Relaxed structures from a DFT study of Re on Al's site in AlN (P63mc)

They can include metastable forms and reference structures, such as a clean host or a free molecule. Learned potentials proposed many of the starting structures, and made any amorphous part.

A periodic cell (Al79N80Re, charge +3, net moment 1 μB), relaxed in HSE06:
160
Lattice="-12.4285 0 0 6.2142 -5.3817 9.9579 -1.5536 13.4542 0" pbc="T T T"
Al -6.194 1.812 0.002
Al -3.126 1.814 0.001
Al -12.502 1.854 0.017
Al -9.247 1.853 0.019
Al -10.873 4.496 0
Al -7.758 4.497 0.004
Al -4.662 4.491 0.009
Al -9.311 7.161 0
Al -6.214 7.174 0.01
Al -3.118 7.16 0.003
Al -10.858 9.759 0.014
Al -1.57 9.757 0.015
Al -7.756 9.859 0.005
Al -4.672 9.859 0.006
Al -9.217 12.609 0.028
Al -3.212 12.611 0.028
N -10.875 -0.902 1.781
N -7.768 -0.893 1.896
N -4.66 -0.894 1.893
N -1.553 -0.893 1.895
N -9.322 1.79 1.889
N -6.216 1.791 1.897
N -3.103 1.792 1.895
N 0.001 1.791 1.886
N -10.875 4.482 1.896
N -7.768 4.484 1.906
N -4.659 4.484 1.91
N -1.551 4.484 1.895
N -9.32 7.174 1.903
N -6.214 7.175 1.92
N -3.107 7.174 1.904
N 0.001 7.18 1.892
N -10.875 9.865 1.883
N -7.767 9.869 1.906
N -4.66 9.869 1.906
N -1.553 9.865 1.884
Al -7.757 0.907 2.507
Al -4.659 0.902 2.492
Al -1.563 0.908 2.506
Al -10.876 0.974 2.509
Al -9.322 3.604 2.494
Al -6.212 3.587 2.49
Al -3.105 3.589 2.49
Al -0.003 3.605 2.495
Al -10.877 6.277 2.486
Al -7.768 6.276 2.494
Al -4.659 6.274 2.495
Al -1.552 6.275 2.487
Al -9.307 8.957 2.492
Al -6.214 8.969 2.495
Al -3.121 8.956 2.494
Al 0 8.955 2.5
Al -10.804 11.614 2.515
Al -1.626 11.614 2.516
Al -7.751 11.659 2.498
Al -4.677 11.658 2.498
N -9.332 -1.787 4.372
N -6.218 -1.786 4.388
N -3.102 -1.787 4.389
N 0.011 -1.787 4.372
N -7.771 0.898 4.39
N -4.659 0.898 4.387
N -1.549 0.897 4.389
N 1.552 0.885 4.37
N -9.327 3.58 4.388
N -6.215 3.583 4.392
N -3.101 3.584 4.389
N 0.002 3.582 4.385
N -7.773 6.277 4.416
N -4.656 6.278 4.416
N -1.549 6.277 4.387
N 1.55 6.277 4.386
N -9.329 8.977 4.387
N -6.214 8.974 4.413
N -3.098 8.977 4.388
N 0 8.973 4.385
Al -6.214 7.175 4.943
Al -7.767 -0.888 4.984
Al -4.659 -0.89 4.979
Al -1.554 -0.887 4.986
Al 1.553 -0.893 4.997
Al -9.321 1.791 4.985
Al -6.211 1.788 4.978
Al -3.106 1.792 4.979
Al -0.004 1.796 4.987
Al -7.772 4.465 4.961
Al -4.655 4.465 4.959
Al -1.55 4.481 4.975
Al 1.549 4.483 4.976
Al -9.34 7.181 4.96
Al -3.088 7.18 4.961
Al 0 7.174 4.975
Al -7.78 9.879 4.964
Al -4.648 9.879 4.965
Al -1.546 9.867 4.985
Al 1.546 9.867 4.984
N -6.224 -3.581 6.875
N -3.097 -3.582 6.876
N 0.004 -3.58 6.877
N 3.104 -3.58 6.876
N -7.774 -0.897 6.876
N -4.659 -0.898 6.877
N -1.547 -0.897 6.877
N 1.553 -0.895 6.879
N -6.215 1.788 6.879
N -3.103 1.789 6.878
N 0.004 1.792 6.879
N 3.101 1.789 6.878
N -7.772 4.472 6.881
N -4.657 4.472 6.88
N -1.55 4.484 6.878
N 1.552 4.485 6.878
N -9.332 7.183 6.88
N -6.215 7.17 6.918
N -3.096 7.182 6.88
N 0.001 7.181 6.876
Al -7.799 6.26 7.321
Al -4.63 6.26 7.322
Al -6.214 9.003 7.341
Al -6.214 3.57 7.447
Al -6.217 -1.777 7.455
Al -3.102 -1.777 7.457
Al 0.003 -1.787 7.475
Al 3.103 -1.787 7.473
Al -7.772 0.896 7.464
Al -4.656 0.897 7.463
Al -1.547 0.898 7.469
Al 1.549 0.896 7.477
Al -3.09 3.574 7.454
Al 0.001 3.583 7.468
Al 3.089 3.574 7.457
Al -1.539 6.272 7.455
Al 1.539 6.272 7.456
Al -3.094 8.981 7.454
Al 0 8.973 7.464
Al 3.094 8.982 7.453
N -4.658 -4.506 9.331
N -1.55 -4.477 9.362
N 1.554 -4.486 9.365
N 4.658 -4.476 9.361
N -6.21 -1.787 9.358
N -3.108 -1.788 9.362
N 0.001 -1.789 9.373
N 3.106 -1.787 9.37
N -4.657 0.902 9.366
N -1.549 0.899 9.371
N 1.549 0.898 9.375
N 4.657 0.903 9.365
N -6.214 3.595 9.357
N -3.097 3.588 9.362
N 0 3.585 9.372
N 3.097 3.586 9.363
N -7.786 6.306 9.38
N -4.643 6.311 9.374
N -1.549 6.273 9.362
N 1.55 6.272 9.362
Re -6.216 7.147 9.856
Al 4.652 -0.885 9.956
Al -6.214 1.771 9.953
Al 0 7.179 9.955

A periodic cell (Al79N80Re, charge +3, net moment 1 μB), relaxed in HSE06:
160
Lattice="-12.4285 0 0 6.2142 -5.3817 9.9579 -1.5536 13.4542 0" pbc="T T T"
Al -6.214 1.72 0.02
Al -12.428 1.795 0.002
Al -9.329 1.788 0.017
Al -3.099 1.787 0.016
Al -10.891 4.493 0.013
Al -7.839 4.535 0.028
Al -4.588 4.534 0.028
Al -1.536 4.492 0.012
Al -12.427 7.176 0.004
Al -9.338 7.19 0.01
Al -6.215 7.19 0.014
Al -3.09 7.187 0.008
Al -10.874 9.864 0.001
Al -7.769 9.865 0.001
Al -4.662 9.865 -0.001
Al -1.551 9.864 0.008
Al -9.321 12.54 0.006
Al -6.214 12.54 0.004
Al -12.427 12.556 0.008
Al -3.109 12.555 0.006
N -10.87 -0.894 1.929
N -7.762 -0.891 1.9
N -4.665 -0.89 1.899
N -1.557 -0.894 1.927
N -9.315 1.798 1.903
N -6.214 1.807 1.883
N -3.113 1.798 1.902
N 0.001 1.799 1.903
N -10.87 4.483 1.902
N -7.757 4.481 1.884
N -4.672 4.48 1.884
N -1.557 4.483 1.901
N -9.316 7.169 1.899
N -6.215 7.171 1.898
N -3.113 7.167 1.9
N 0.002 7.168 1.902
N -10.868 9.863 1.903
N -7.767 9.866 1.899
N -4.666 9.863 1.901
N -1.554 9.862 1.927
Al -10.873 0.914 2.476
Al -7.768 0.898 2.495
Al -4.66 0.898 2.494
Al -1.555 0.914 2.475
Al -9.322 3.59 2.498
Al -6.215 3.589 2.509
Al -3.105 3.59 2.496
Al 0.001 3.595 2.492
Al -10.871 6.277 2.493
Al -7.766 6.284 2.501
Al -4.667 6.282 2.499
Al -1.552 6.277 2.491
Al -9.314 8.964 2.49
Al -6.221 8.967 2.491
Al -3.122 8.959 2.475
Al 0.015 8.957 2.474
Al -10.857 11.652 2.473
Al -7.767 11.655 2.487
Al -4.677 11.652 2.473
Al -1.554 11.659 2.456
N -9.311 -1.799 4.393
N -6.214 -1.798 4.389
N -3.117 -1.799 4.392
N 0 -1.787 4.431
N -7.763 0.899 4.389
N -4.665 0.899 4.388
N -1.557 0.91 4.391
N 1.557 0.91 4.393
N -9.315 3.593 4.39
N -6.215 3.588 4.391
N -3.113 3.594 4.388
N 0.001 3.593 4.391
N -7.766 6.274 4.391
N -4.665 6.274 4.391
N -1.555 6.28 4.389
N 1.558 6.277 4.392
N -9.317 8.964 4.392
N -6.217 8.964 4.391
N -3.117 8.962 4.389
N 0.01 8.963 4.389
Al -1.584 -0.879 4.837
Al 1.584 -0.879 4.834
Al -1.553 9.833 4.851
Al -7.752 -0.892 4.968
Al -4.675 -0.892 4.968
Al -9.304 1.808 4.97
Al -6.214 1.799 4.986
Al -3.123 1.808 4.968
Al 0 1.812 4.962
Al -7.765 4.488 4.99
Al -4.665 4.486 4.986
Al -1.556 4.487 4.974
Al 1.558 4.487 4.977
Al -9.317 7.169 4.981
Al -6.218 7.17 4.983
Al -3.111 7.159 4.97
Al 0.004 7.159 4.967
Al -7.768 9.861 4.976
Al -4.675 9.854 4.966
Al 1.568 9.853 4.965
N -0.003 -3.565 6.844
N -6.214 -3.585 6.882
N -3.111 -3.595 6.877
N 3.111 -3.596 6.876
N -7.763 -0.89 6.873
N -4.664 -0.89 6.872
N -1.571 -0.928 6.886
N 1.572 -0.924 6.893
N -6.214 1.796 6.883
N -3.116 1.794 6.869
N 0 1.787 6.87
N 3.118 1.796 6.873
N -7.763 4.485 6.888
N -4.664 4.483 6.883
N -1.557 4.48 6.876
N 1.557 4.478 6.88
N -9.319 7.169 6.885
N -6.215 7.171 6.886
N -3.105 7.17 6.875
N -0.003 7.168 6.874
Re 0.002 -1.764 7.369
Al -6.213 -1.796 7.467
Al -3.211 -1.844 7.498
Al 3.213 -1.846 7.498
Al -7.756 0.904 7.475
Al -4.671 0.904 7.475
Al -1.57 1.006 7.486
Al 1.57 1.007 7.487
Al -6.215 3.589 7.479
Al -3.116 3.601 7.47
Al -0.001 3.611 7.467
Al 3.118 3.603 7.474
Al -7.766 6.273 7.481
Al -4.671 6.267 7.474
Al -1.555 6.267 7.469
Al 1.564 6.267 7.47
Al -3.181 8.911 7.489
Al 0.073 8.91 7.486
Al 3.127 8.949 7.472
Al -6.233 8.951 7.473
N 0 -1.788 9.252
N -4.658 -4.484 9.375
N -1.553 -4.481 9.36
N 1.553 -4.482 9.358
N 4.658 -4.484 9.374
N -6.214 -1.794 9.364
N -3.107 -1.795 9.367
N 3.108 -1.796 9.366
N -4.658 0.895 9.368
N -1.554 0.9 9.352
N 1.553 0.9 9.354
N 4.66 0.894 9.37
N -6.215 3.587 9.38
N -3.106 3.588 9.365
N -0.001 3.584 9.362
N 3.108 3.588 9.375
N -7.767 6.28 9.39
N -4.661 6.281 9.376
N -1.553 6.279 9.366
N 1.554 6.28 9.373

A periodic cell (Al79N80Re, charge +1, net moment 1 μB), relaxed in HSE06:
160
Lattice="-12.4285 0 0 6.2142 -5.3817 9.9579 -1.5536 13.4542 0" pbc="T T T"
Al -12.427 1.796 0.001
Al -9.322 1.791 0.007
Al -3.104 1.791 0.009
Al -10.881 4.49 0.01
Al -1.548 4.488 0.01
Al -12.429 7.175 0.001
Al -9.33 7.181 0.009
Al -6.214 7.179 0.005
Al -3.099 7.176 0.006
Al -10.874 9.865 0.002
Al -7.768 9.864 0
Al -4.661 9.862 0.001
Al -1.551 9.869 0.015
Al -12.43 12.555 0.015
Al -9.319 12.551 0.003
Al -6.215 12.55 0.004
Al -3.103 12.553 0.015
N -10.879 -0.9 1.932
N -7.764 -0.896 1.898
N -4.663 -0.896 1.9
N -1.547 -0.901 1.935
N -9.318 1.795 1.899
N -6.214 1.802 1.876
N -3.109 1.796 1.902
N 0.002 1.798 1.9
N -10.873 4.485 1.904
N -7.76 4.481 1.878
N -4.668 4.481 1.876
N -1.553 4.485 1.905
N -9.32 7.173 1.903
N -6.214 7.174 1.899
N -3.106 7.171 1.901
N 0.001 7.171 1.9
N -10.87 9.863 1.9
N -7.767 9.864 1.9
N -4.664 9.862 1.9
N -1.552 9.872 1.933
Al -10.872 0.91 2.483
Al -7.762 0.9 2.481
Al -4.666 0.901 2.48
Al -1.554 0.912 2.481
Al -9.315 3.591 2.483
Al -6.214 3.588 2.487
Al -3.112 3.593 2.482
Al 0.001 3.592 2.493
Al -10.873 6.277 2.493
Al -7.766 6.275 2.485
Al -4.664 6.273 2.483
Al -1.552 6.278 2.493
Al -9.317 8.966 2.492
Al -6.217 8.966 2.491
Al -3.117 8.961 2.485
Al 0.012 8.961 2.485
Al -10.861 11.653 2.481
Al -7.768 11.656 2.487
Al -4.674 11.652 2.479
Al -1.552 11.659 2.515
N -9.304 -1.803 4.379
N -6.214 -1.799 4.386
N -3.125 -1.801 4.38
N -7.765 0.897 4.384
N -4.664 0.899 4.384
N -1.558 0.917 4.381
N 1.558 0.914 4.383
N -9.315 3.594 4.384
N -6.215 3.588 4.385
N -3.113 3.597 4.383
N 0.002 3.59 4.394
N -7.766 6.276 4.386
N -4.665 6.274 4.383
N -1.552 6.28 4.393
N 1.559 6.275 4.392
N -9.317 8.965 4.394
N -6.215 8.966 4.393
N -3.12 8.959 4.384
N 0.016 8.958 4.383
N 0 -1.792 4.516
Al -1.611 -0.864 4.909
Al 1.611 -0.866 4.932
Al -1.552 9.802 4.944
Al -7.757 -0.896 4.971
Al -4.675 -0.893 4.97
Al -9.309 1.807 4.972
Al -6.215 1.798 4.978
Al -3.12 1.81 4.969
Al 0.001 1.801 4.974
Al -7.764 4.488 4.981
Al -4.666 4.486 4.979
Al -1.556 4.485 4.976
Al 1.56 4.484 4.979
Al -9.316 7.17 4.98
Al -6.216 7.171 4.978
Al -3.114 7.161 4.975
Al 0.009 7.163 4.979
Al -7.767 9.863 4.98
Al -4.667 9.86 4.976
Al 1.563 9.86 4.978
N 1.668 -0.855 6.849
N -1.681 -0.831 6.848
N 0.014 -3.7 6.853
N -6.211 -3.589 6.885
N -3.102 -3.589 6.882
N 3.111 -3.592 6.885
N -7.754 -0.893 6.873
N -4.679 -0.89 6.873
N -6.216 1.799 6.879
N -3.124 1.813 6.871
N 0.002 1.784 6.878
N 3.121 1.807 6.874
N -7.763 4.489 6.882
N -4.668 4.486 6.88
N -1.554 4.478 6.877
N 1.561 4.477 6.882
N -9.317 7.17 6.884
N -6.214 7.174 6.882
N -3.113 7.157 6.877
N 0.011 7.155 6.88
Re -0.043 -1.745 7.171
Al -6.217 -1.795 7.471
Al -3.188 -1.816 7.496
Al 3.172 -1.813 7.497
Al -7.762 0.901 7.469
Al -4.669 0.905 7.469
Al 1.579 0.948 7.487
Al -1.58 0.976 7.492
Al -6.217 3.59 7.475
Al -3.117 3.602 7.469
Al 0.003 3.595 7.467
Al 3.119 3.597 7.475
Al -7.764 6.278 7.478
Al -4.669 6.272 7.475
Al -1.552 6.27 7.468
Al 1.565 6.267 7.475
Al -3.133 8.926 7.488
Al 0.04 8.923 7.494
Al -6.219 8.959 7.474
Al 3.117 8.958 7.475
N -0.001 -1.791 9.279
N -4.659 -4.488 9.376
N -1.558 -4.489 9.368
N 1.561 -4.49 9.375
N 4.663 -4.49 9.379
N -6.214 -1.793 9.37
N -3.116 -1.794 9.372
N 3.115 -1.797 9.376
N -4.661 0.898 9.368
N -1.559 0.906 9.368
N 1.557 0.905 9.366
N 4.661 0.895 9.368
N -6.217 3.589 9.378
N -3.108 3.589 9.368
N 0 3.586 9.365
N 3.113 3.589 9.378
N -7.766 6.279 9.384
N -4.664 6.28 9.378
N -1.553 6.277 9.367
N 1.559 6.277 9.379
Al -0.002 -3.588 9.929
Al -1.554 -0.894 9.938
Al 1.552 -0.893 9.932

A periodic cell (Al79N80Re, charge +1, net moment 1 μB), relaxed in HSE06:
160
Lattice="-12.4285 0 0 6.2142 -5.3817 9.9579 -1.5536 13.4542 0" pbc="T T T"
Al -12.457 1.841 0.017
Al -9.273 1.844 0.025
Al -6.203 1.799 0
Al -7.756 4.497 0.007
Al -4.661 4.484 0.006
Al -1.559 4.496 -0.001
Al -9.311 7.165 0.005
Al -6.213 7.174 0.007
Al -3.119 7.158 0.006
Al -10.852 9.82 0.019
Al -1.578 9.782 0.025
Al -7.761 9.861 0.004
Al -4.671 9.858 0.005
Al -9.265 12.571 0.026
Al -6.219 12.559 0.002
Al -3.186 12.578 0.025
N -10.876 -0.898 1.809
N -7.76 -0.893 1.906
N -4.66 -0.896 1.9
N -1.561 -0.896 1.9
N -9.313 1.799 1.905
N -6.211 1.793 1.898
N -3.105 1.793 1.896
N -0.004 1.8 1.896
N -10.874 4.484 1.897
N -7.765 4.489 1.911
N -4.659 4.486 1.909
N -1.552 4.485 1.898
N -9.315 7.172 1.909
N -6.213 7.175 1.914
N -3.111 7.172 1.909
N 0 7.176 1.896
N -10.873 9.859 1.899
N -7.764 9.865 1.908
N -4.664 9.864 1.908
N -1.557 9.858 1.901
Al -10.878 0.898 2.46
Al -7.761 0.901 2.498
Al -4.658 0.898 2.491
Al -1.555 0.901 2.494
Al -9.322 3.594 2.494
Al -6.211 3.585 2.49
Al -3.104 3.588 2.489
Al 0.001 3.595 2.493
Al -10.876 6.277 2.486
Al -7.763 6.279 2.505
Al -4.663 6.277 2.504
Al -1.552 6.277 2.488
Al -9.317 8.967 2.493
Al -6.214 8.965 2.503
Al -3.113 8.965 2.496
Al 0.001 8.965 2.494
Al -10.876 11.658 2.461
Al -7.762 11.66 2.497
Al -4.667 11.658 2.497
Al -1.554 11.66 2.469
N -9.328 -1.788 4.365
N -6.213 -1.79 4.391
N -3.105 -1.79 4.39
N 0.008 -1.79 4.366
N -7.766 0.899 4.391
N -4.658 0.898 4.39
N -1.551 0.898 4.386
N 1.553 0.889 4.364
N -9.326 3.586 4.389
N -6.213 3.583 4.39
N -3.103 3.586 4.388
N 0.001 3.587 4.389
N -7.762 6.281 4.425
N -4.666 6.282 4.421
N -1.551 6.276 4.387
N 1.551 6.277 4.386
N -9.324 8.973 4.388
N -6.213 8.963 4.42
N -3.103 8.973 4.389
N 0.001 8.97 4.388
Al -7.773 -0.895 4.97
Al -4.659 -0.894 4.98
Al -1.547 -0.894 4.972
Al 1.554 -0.895 4.975
Al -9.326 1.788 4.969
Al -6.212 1.789 4.981
Al -3.104 1.792 4.978
Al 0.004 1.791 4.972
Al -7.769 4.467 4.969
Al -4.657 4.471 4.972
Al -1.551 4.483 4.978
Al 1.551 4.484 4.978
Al -9.336 7.182 4.967
Al -6.213 7.176 5.004
Al -3.094 7.18 4.972
Al -0.001 7.176 4.975
Al -7.777 9.874 4.973
Al -4.649 9.875 4.973
Al -1.549 9.872 4.973
Al 1.55 9.874 4.971
N -6.226 -3.577 6.871
N -3.091 -3.576 6.87
N 0.004 -3.582 6.875
N 3.107 -3.583 6.874
N -7.773 -0.895 6.871
N -4.658 -0.897 6.881
N -1.544 -0.895 6.872
N 1.554 -0.898 6.873
N -6.213 1.79 6.882
N -3.102 1.788 6.878
N 0.005 1.793 6.873
N 3.101 1.786 6.871
N -7.773 4.463 6.87
N -4.657 4.467 6.873
N -1.552 4.484 6.88
N 1.553 4.484 6.88
N -9.34 7.182 6.869
N -3.091 7.183 6.868
N 0 7.179 6.874
N -6.215 7.175 7.005
Al -7.825 6.245 7.396
Al -4.605 6.247 7.429
Al -6.212 9.035 7.425
Al -6.22 -1.779 7.461
Al -3.096 -1.78 7.464
Al 0.004 -1.791 7.469
Al 3.105 -1.79 7.466
Al -7.772 0.897 7.462
Al -4.656 0.897 7.468
Al -1.546 0.897 7.466
Al 1.551 0.893 7.468
Al -6.213 3.579 7.463
Al -3.097 3.575 7.466
Al 0 3.583 7.467
Al 3.094 3.571 7.463
Al -1.544 6.277 7.464
Al 1.539 6.275 7.463
Al -3.097 8.975 7.463
Al 0.001 8.973 7.461
Al 3.101 8.976 7.459
N -4.641 -4.365 9.339
N -7.892 6.203 9.336
N -4.556 6.236 9.341
N -1.549 -4.484 9.369
N 1.558 -4.485 9.364
N 4.668 -4.485 9.365
N -6.218 -1.774 9.361
N -3.095 -1.773 9.366
N 0.002 -1.793 9.371
N 3.108 -1.791 9.368
N -4.656 0.902 9.369
N -1.546 0.899 9.369
N 1.548 0.89 9.37
N 4.657 0.904 9.366
N -6.212 3.594 9.368
N -3.095 3.575 9.369
N -0.001 3.582 9.37
N 3.089 3.567 9.367
N -1.542 6.273 9.366
N 1.535 6.271 9.365
Re -6.276 7.153 9.658
Al 3.103 -3.579 9.956
Al -4.657 -0.89 9.956
Al -6.212 1.785 9.955

A periodic cell (Al79N80Re, net moment 4 μB), relaxed in HSE06:
160
Lattice="-12.4285 0 0 6.2142 -5.3817 9.9579 -1.5536 13.4542 0" pbc="T T T"
Al -9.319 1.799 0.008
Al -6.215 1.792 0.006
Al -3.112 1.807 0.005
Al -10.87 4.484 0.004
Al -7.766 4.485 0.004
Al -4.665 4.486 0.004
Al -1.554 4.488 0.003
Al -12.418 7.165 0.006
Al -9.317 7.173 0.004
Al -6.215 7.175 0.003
Al -3.113 7.167 0.008
Al -7.766 9.864 0.003
Al -9.317 12.553 0.007
Al -6.22 12.555 0.008
N -1.715 -0.768 1.848
N -1.526 9.653 1.845
N -7.748 -0.902 1.903
N -4.677 -0.9 1.905
N -10.732 -0.811 1.851
N -9.307 1.817 1.906
N -6.215 1.794 1.905
N -3.125 1.831 1.902
N 0.002 1.81 1.896
N -10.864 4.479 1.905
N -7.762 4.49 1.905
N -4.672 4.488 1.905
N -1.554 4.489 1.902
N 0.026 7.14 1.904
N -9.314 7.171 1.906
N -6.216 7.175 1.905
N -3.123 7.153 1.907
N -10.859 9.857 1.898
N -7.764 9.862 1.906
N -4.668 9.86 1.894
Re -1.618 11.615 2.426
Al -10.866 0.924 2.491
Al -7.768 0.892 2.487
Al -4.659 0.897 2.488
Al -1.567 0.956 2.499
Al -9.31 3.595 2.497
Al -6.217 3.585 2.494
Al -3.116 3.608 2.492
Al 0.003 3.599 2.489
Al -10.858 6.264 2.498
Al -7.763 6.279 2.497
Al -4.671 6.274 2.497
Al -1.552 6.282 2.489
Al 0.043 8.928 2.499
Al -9.311 8.963 2.494
Al -6.215 8.965 2.493
Al -3.125 8.95 2.499
Al -10.853 11.653 2.492
Al -7.766 11.657 2.494
Al -4.679 11.654 2.499
N -9.318 -1.796 4.393
N -6.215 -1.796 4.395
N -3.115 -1.793 4.398
N -0.008 -1.8 4.45
N -7.768 0.894 4.39
N -4.66 0.898 4.391
N -1.558 0.907 4.396
N 1.555 0.902 4.392
N -9.316 3.591 4.4
N -6.217 3.587 4.398
N -3.108 3.594 4.393
N 0.001 3.589 4.39
N -7.766 6.279 4.401
N -4.667 6.278 4.4
N -1.552 6.278 4.391
N 1.562 6.276 4.401
N -9.32 8.966 4.398
N -6.212 8.967 4.397
N -3.109 8.96 4.398
N 0.005 8.96 4.396
Al -7.766 -0.897 4.981
Al -4.666 -0.895 4.982
Al -1.578 -0.883 4.992
Al 1.571 -0.887 4.983
Al -9.317 1.794 4.979
Al -6.215 1.79 4.976
Al -3.113 1.801 4.983
Al 0 1.795 4.983
Al -7.766 4.488 4.992
Al -4.662 4.484 4.981
Al -1.553 4.485 4.979
Al 1.555 4.481 4.981
Al -9.317 7.173 4.992
Al -6.217 7.175 4.992
Al -3.108 7.168 4.982
Al 0.003 7.167 4.983
Al -1.554 9.837 4.993
Al -7.766 9.868 4.979
Al -4.657 9.867 4.983
Al 1.553 9.866 4.982
N -6.213 -3.583 6.876
N -3.103 -3.588 6.881
N 0 -3.594 6.889
N 3.103 -3.586 6.879
N -7.769 -0.897 6.882
N -4.66 -0.897 6.882
N -1.556 -0.895 6.887
N 1.552 -0.897 6.88
N -6.213 1.787 6.876
N -3.107 1.794 6.882
N 0 1.793 6.881
N 3.108 1.789 6.878
N -7.766 4.488 6.902
N -4.656 4.481 6.876
N -1.552 4.484 6.879
N 1.552 4.481 6.878
N -9.316 7.173 6.902
N -6.22 7.172 6.902
N -3.105 7.173 6.88
N -0.001 7.174 6.88
Al -6.214 -1.79 7.47
Al -3.108 -1.794 7.473
Al -0.001 -1.796 7.471
Al 3.106 -1.792 7.471
Al -7.767 0.897 7.472
Al -4.659 0.895 7.47
Al -1.554 0.899 7.473
Al 1.552 0.897 7.47
Al -6.203 3.578 7.46
Al -3.103 3.586 7.47
Al -0.002 3.586 7.47
Al 3.1 3.58 7.463
Al -7.768 6.277 7.5
Al -4.654 6.272 7.465
Al -1.553 6.276 7.471
Al 1.547 6.273 7.464
Al -6.214 8.978 7.465
Al -3.109 8.965 7.476
Al 0.002 8.966 7.476
Al 3.107 8.982 7.46
N -4.661 -4.468 9.357
N -1.555 -4.488 9.375
N 1.555 -4.486 9.375
N 4.658 -4.459 9.351
N -6.213 -1.786 9.369
N -3.104 -1.792 9.371
N -0.001 -1.796 9.371
N 3.104 -1.785 9.369
N -4.653 0.893 9.369
N -1.551 0.896 9.372
N 1.549 0.895 9.369
N 4.662 0.901 9.373
N -6.194 3.572 9.351
N -3.101 3.584 9.369
N -0.001 3.585 9.368
N 3.096 3.575 9.356
N -4.649 6.269 9.356
N -1.553 6.275 9.369
N 1.541 6.273 9.357
N -7.773 6.274 9.457
Al 4.669 4.424 9.922
Al -6.174 7.199 9.941
Al 3.062 7.212 9.925
Al -6.214 -3.579 9.955
Al -4.653 4.479 9.955
Al 1.551 4.482 9.955

A periodic cell (Al79N80Re, charge -1, net moment 1 μB), relaxed in HSE06:
160
Lattice="-12.4285 0 0 6.2142 -5.3817 9.9579 -1.5536 13.4542 0" pbc="T T T"
Al -9.287 1.85 0.024
Al -12.462 1.851 0.025
Al -7.747 4.501 0.005
Al -4.664 4.48 0
Al -1.571 4.5 0.002
Al -12.431 7.158 -0.001
Al -9.308 7.151 0.005
Al -6.209 7.179 0
Al -3.122 7.158 0.005
Al -10.865 9.814 0.018
Al -1.564 9.815 0.017
Al -7.771 9.862 -0.001
Al -9.3 12.549 0.015
Al -6.214 12.558 0.004
Al -3.128 12.551 0.015
N -10.875 -0.88 1.837
N -7.756 -0.893 1.908
N -4.66 -0.895 1.905
N -1.564 -0.891 1.908
N -9.305 1.812 1.914
N -6.21 1.794 1.898
N -3.111 1.796 1.9
N -0.015 1.813 1.915
N -10.875 4.483 1.9
N -7.759 4.492 1.909
N -4.661 4.486 1.904
N -1.56 4.488 1.904
N -9.314 7.163 1.909
N -6.211 7.175 1.903
N -3.114 7.166 1.909
N -0.001 7.164 1.903
N -10.875 9.844 1.911
N -1.553 9.844 1.91
N -7.765 9.862 1.905
N -4.662 9.865 1.904
Al -10.874 0.883 2.435
Al -10.901 11.671 2.425
Al -1.528 11.671 2.425
Al -7.767 0.896 2.491
Al -4.66 0.896 2.492
Al -1.554 0.898 2.491
Al -9.319 3.596 2.495
Al -6.212 3.584 2.491
Al -3.108 3.587 2.492
Al -0.002 3.596 2.498
Al -10.874 6.274 2.49
Al -7.758 6.281 2.506
Al -4.667 6.278 2.504
Al -1.557 6.278 2.495
Al -9.321 8.965 2.489
Al -6.213 8.967 2.497
Al -3.108 8.967 2.49
Al 0 8.963 2.495
Al -7.768 11.66 2.489
Al -4.66 11.661 2.489
N -9.325 -1.794 4.36
N -6.212 -1.792 4.386
N -3.108 -1.791 4.386
N 0.003 -1.794 4.359
N -7.766 0.899 4.39
N -4.66 0.897 4.392
N -1.555 0.901 4.391
N 1.553 0.9 4.366
N -9.322 3.595 4.391
N -6.213 3.582 4.385
N -3.106 3.587 4.39
N 0 3.596 4.398
N -7.757 6.283 4.41
N -4.67 6.281 4.409
N -1.555 6.277 4.392
N 1.554 6.278 4.389
N -9.321 8.967 4.384
N -6.214 8.964 4.403
N -3.107 8.967 4.385
N 0 8.963 4.394
Al 1.553 -0.896 4.949
Al -7.776 -0.901 4.962
Al -4.66 -0.899 4.981
Al -1.545 -0.9 4.962
Al -9.327 1.793 4.965
Al -6.215 1.791 4.983
Al -3.106 1.792 4.982
Al 0.006 1.793 4.966
Al -7.764 4.48 4.982
Al -4.663 4.478 4.982
Al -1.557 4.485 4.988
Al 1.556 4.488 4.987
Al -9.322 7.178 4.982
Al -6.213 7.181 5.032
Al -3.106 7.178 4.983
Al 0 7.174 4.983
Al -7.774 9.869 4.973
Al -4.654 9.87 4.974
Al -1.553 9.872 4.965
Al 1.554 9.872 4.965
N -6.231 -3.573 6.857
N -3.088 -3.573 6.858
N 0 -3.589 6.872
N 3.108 -3.588 6.872
N -7.775 -0.895 6.866
N -4.659 -0.9 6.882
N -1.545 -0.895 6.866
N 1.553 -0.899 6.862
N -6.214 1.785 6.881
N -3.105 1.787 6.88
N 0.004 1.796 6.872
N 3.103 1.79 6.869
N -7.765 4.465 6.866
N -4.662 4.463 6.866
N -1.557 4.482 6.887
N 1.556 4.485 6.886
N -9.329 7.179 6.869
N -3.098 7.178 6.869
N 0 7.173 6.879
N -6.213 7.187 6.963
Al -6.223 -1.789 7.469
Al -3.097 -1.789 7.47
Al 0.002 -1.796 7.459
Al 3.105 -1.795 7.458
Al -7.774 0.895 7.462
Al -4.659 0.893 7.472
Al -1.547 0.895 7.462
Al 1.553 0.892 7.459
Al -6.214 3.585 7.474
Al -3.11 3.58 7.482
Al 0.001 3.588 7.472
Al 3.11 3.581 7.477
Al -7.798 6.252 7.496
Al -4.629 6.251 7.496
Al -1.554 6.28 7.478
Al 1.555 6.282 7.478
Al -6.213 9.038 7.476
Al -3.114 8.965 7.468
Al 0 8.969 7.46
Al 3.115 8.966 7.468
N -4.66 -4.162 9.322
N -4.462 6.123 9.338
N 4.463 6.126 9.337
N -1.549 -4.483 9.371
N 1.554 -4.484 9.364
N 4.656 -4.48 9.371
N 0.005 -1.797 9.365
N 3.1 -1.793 9.365
N -6.246 -1.747 9.367
N -3.073 -1.746 9.369
N -4.657 0.89 9.372
N -1.535 0.897 9.364
N 1.546 0.883 9.364
N 4.648 0.9 9.366
N -3.086 3.54 9.378
N 3.084 3.543 9.374
N -6.215 3.557 9.369
N 0.002 3.585 9.371
N -1.529 6.276 9.374
N 1.529 6.279 9.374
Re -6.213 7.267 9.521
Al 0.004 -3.591 9.954
Al 3.103 -3.588 9.955
Al -4.66 -0.905 9.953
Al 1.557 4.484 9.957
